Computed values

transition-state theory on rev-vdW-DF2//r²SCAN+rVV10 gives the reaction C5H7O2* + H2 → Hacac + H* at a full inhibitor layer of acetylacetone (enol) (bound by Hacac → C5H7O2* + ½ H2; 2.5 per nm²) on clean Ru(0001) (supercell area 1.57 nm², p_gas = 10 Pa) (remark: r2SCAN+rVV10 missed its lab check on layers' densities and losses; the adsorbed molecule has a nearly broken bond; the loss may only thin the layer; with estimated vibrations) a lg(r_net / s⁻¹) per site, competing pathways excluded, T = 150 °C of -7.5, a lg(r_net / s⁻¹) per site, competing pathways excluded, T = 250 °C of -4.1, a lg(r_net / s⁻¹) per site, competing pathways excluded, T = 350 °C of -1.8 and a lg(r_net / s⁻¹) per site, competing pathways excluded, T = 450 °C of -0.2.
transition-state theory on optB88-vdW//r²SCAN+rVV10 predicts that the reaction O-H* + AlMe2(OiPr) → O-AlMe(OiPr)* + CH4 (AlMe2(OiPr) = isopropoxodimethylaluminium) on non-crystalline SiO2 with 4.1 surface OH groups per square nanometer (supercell area 1.45 nm², p_gas = 10 Pa) (remark: r2SCAN+rVV10 missed its lab check on sticking probabilities; one patch of a glass that a learned potential made; the adsorbed and transition states count from slightly different forms of the surface; the slab has a lower form; with estimated vibrations) has a lg(r_net / s⁻¹) per site, competing pathways excluded, T = 150 °C of 3.2, a lg(r_net / s⁻¹) per site, competing pathways excluded, T = 250 °C of 4.3, a lg(r_net / s⁻¹) per site, competing pathways excluded, T = 350 °C of 4.2 and a lg(r_net / s⁻¹) per site, competing pathways excluded, T = 450 °C of 3.9.
transition-state theory on optB88-vdW//r²SCAN+rVV10 predicts that the reaction N-H* + Ru(EtCp)(NC4H4) → N-Ru(EtCp)* + pyrrole (Ru(EtCp)(NC4H4) = (ethylcyclopentadienyl)(pyrrolyl)ruthenium) on amorphous Si3N4 with 4.3×10¹⁴ cm⁻² NH2 and 4.3×10¹⁴ cm⁻² NH (supercell area 1.16 nm², p_gas = 10 Pa) (remark: r2SCAN+rVV10 missed its lab check on sticking probabilities; its edge-sharing tetrahedra may be unusually reactive; one patch of a glass that a learned potential made; the slab has a lower form) has a lg(r_net / s⁻¹) per site, competing pathways excluded, T = 150 °C of -10.4, a lg(r_net / s⁻¹) per site, competing pathways excluded, T = 250 °C of -7.7, a lg(r_net / s⁻¹) per site, competing pathways excluded, T = 350 °C of -5.9 and a lg(r_net / s⁻¹) per site, competing pathways excluded, T = 450 °C of -4.6.
transition-state theory on r²SCAN+rVV10 predicts that the reaction HfCp(NMe2)3 → C11H22HfN3* + H* (by C-H scission; HfCp(NMe2)3 = (cyclopentadienyl)tris(dimethylamido)hafnium) at a full inhibitor layer of butylphosphonic acid (bound by BuPO3H2 → PC4H10O3* + ½ H2; 5.4 per nm²), less one molecule per cell, on clean W(110) (supercell area 1.48 nm², p_gas = 10 Pa) (remark: not checked against measurements; from a constrained structure, not a true saddle; the final products' energy is unknown; the reference layer relaxed to a lower form; with estimated vibrations) has a lg(r_net / s⁻¹) per site, competing pathways excluded, T = 150 °C of -67.2, a lg(r_net / s⁻¹) per site, competing pathways excluded, T = 250 °C of -55.7 and a lg(r_net / s⁻¹) per site, competing pathways excluded, T = 350 °C of -47.9.
transition-state theory on r²SCAN+rVV10 predicts that the reaction O-H* + Hf(NMe2)4 → O-Hf(NMe2)3* + HNMe2 (Hf(NMe2)4 = tetrakis(dimethylamido)hafnium) at a full inhibitor layer of butylphosphonic acid (bound by BuPO3H2 + OH* → PC4H10O3* + H2O; 3.3 per nm²), less one molecule per cell, on non-crystalline HfO2 with 6.7 surface OH groups per square nanometer (supercell area 1.19 nm², p_gas = 10 Pa) (remark: not checked against measurements; one patch of a glass that a learned potential made; other bonds change too; with estimated vibrations) has a lg(r_net / s⁻¹) per site, competing pathways excluded, T = 150 °C of 4.1, a lg(r_net / s⁻¹) per site, competing pathways excluded, T = 250 °C of 3.2 and a lg(r_net / s⁻¹) per site, competing pathways excluded, T = 350 °C of 1.7.
transition-state theory on HSE06-D3(BJ)//r²SCAN+rVV10 predicts that the reaction [C5H9O2]* + MoO2Cl2 → Cl* + [C5H9O2]MoO2Cl* at a full inhibitor layer of pivalic acid (bound by tBuCOOH + OH* → C5H9O2* + H2O; 3.6 per nm²) on amorphous Al2O3 with 7.2 OH per nm² (1.11 nm² cell, gas at 10 Pa) (remark: not checked against measurements; a higher saddle may lie on the way; an unconfirmed saddle; one patch of a glass that a learned potential made; the product can fall back, so it assumes a further step that takes 1 s; the slab has a lower form; with estimated vibrations) has a lg(r_net / s⁻¹) per site, competing pathways excluded, T = 250 °C of -21.7, a lg(r_net / s⁻¹) per site, competing pathways excluded, T = 400 °C of -19.8 and a lg(r_net / s⁻¹) per site, competing pathways excluded, T = 550 °C of -18.6.